* Bi14Mo5O36 (space group C2, #5): r2SCAN shifted to the HSE06 gap 589 nm refractive index along an indicatrix axis inclined at 16° to a 2.37, index of refraction along b at a wavelength of 589 nm 2.39, index of refraction at 589 nm for light polarized 25° from the c-axis 2.41
* Ag2MgTeS4 (space group Imma, #74): DFT (r2SCAN) solar absorptance α_s (opaque) 51 %, fraction of daylight transmitted by a 10-nm-thick film 21 %, hyperbolic bandwidth 0.00 eV, average interband contribution to Im(ε) in the 800–2500 nm range 11
* Hf2V2O8(SO4) (space group Cc): hybrid DFT (HSE06) computed band gap E_g 4.59 eV
* LaNi3Rh2 (space group Cmmm, #65): DFT (r2SCAN) principal EFG component V_zz at the La site 7.76 ×10²¹ V/m², (V_xx − V_yy)/V_zz at the La site 0.49, La quadrupolar coupling constant C_Q (absolute value) 38.7 MHz, La NQR frequency ν_NQR (highest line) 8.08 MHz, principal EFG component V_zz at the Rh site -5.69 ×10²¹ V/m², (V_xx − V_yy)/V_zz at the Rh site 0.21
* PtCrSbO6 (space group P4_2nm, #102): r2SCAN+U shear modulus 102 GPa, modulus of elasticity in tension 267 GPa, Poisson ratio 0.31, calculated density 7.91 g cm⁻³, bulk modulus 232 GPa, universal anisotropy 3.2
* Zn3MnS4 (space group P3m1, #156): DFT (r2SCAN) principal EFG component V_zz at the Mn site -0.56 ×10²¹ V/m², (V_xx − V_yy)/V_zz at the Mn site 0.88, Mn quadrupolar coupling constant C_Q (absolute value) 4.49 MHz, Mn NQR frequency ν_NQR (highest line) 1.21 MHz
* Cs2SeI4 (space group I4/mmm): r2SCAN+rVV10 shifted to the HSE06 gap computed absorption onset energy minus bandgap 0.54 eV, E_onset (direct absorption, α = 10/μm) 2.99 eV, α at 589 nm (direct transitions only) 0.00 per μm, limiting efficiency of a 0.5-micrometre-thick solar cell based on the direct absorption spectrum 5.9 %
* Gd3BiSn4O14 (space group R-3m): DFT (r2SCAN) effective density of states in the valence band at room temperature 2.2e+20 per cm³, E(VB) − E(VB−1) in the spin channel of the valence-band maximum 0.10 eV, E_VBM − E_VBM(opposite spin) 0.05 eV
* Sc4Mg5Ni2 (space group P2/m, #10): DFT (r2SCAN) reflectivity at 450 nm 52 %, reflectivity at 550 nm 53 %, reflectivity at 633 nm 57 %, reflectivity at 650 nm 59 %
* C16H19NO2 (space group P2_1, #4): r2SCAN+rVV10 convex hull distance ΔE_hull 192 meV atom⁻¹, crystal binding energy relative to isolated atoms 4.81 eV/atom, calculated density 1.32 g cm⁻³
* YAg5S4 (space group Immm, #71): DFT (r2SCAN) (remark: elastically unstable) calculated density 5.97 g cm⁻³
* Ir6GaAl5 (space group Cmmm, #65): DFT (r2SCAN) colour parameter L* 72, redness (a*) 2, b* 3, colour coordinate C* (CIELAB) 4
* RbBrCl2 (space group R-3m, #166): hybrid DFT (HSE06) computed direct gap E_g^dir 3.80 eV, computed E_g^SOC 3.45 eV
* Rh5Ga4Ge (space group P4/mmm, #123): DFT (r2SCAN) nearest-neighbour bond length d(Rh–Ga) 2.59 Å, nearest-neighbour bond length d(Rh–Ge) 2.63 Å
* BaZnIn (space group P6_3/mmc, #194): DFT (r2SCAN) nearest-neighbour bond length d(Zn–In) 2.88 Å, nearest-neighbour bond length d(Ba–In) 3.52 Å, nearest-neighbour bond length d(Ba–Zn) 3.60 Å
* Sr2AgAuAs2 (space group P-6m2, #187): r2SCAN+rVV10 colour parameter L* 73, redness (a*) -7, b* -4, colour coordinate C* (CIELAB) 8